According to DFT-r2SCAN, Cu4BeZnGe2Se6Te2 (Pm) has an energy of mixing from Cu2ZnGeSe3Te and Cu2BeGeSe3Te in the Cm structure of 4.424 meV/atom.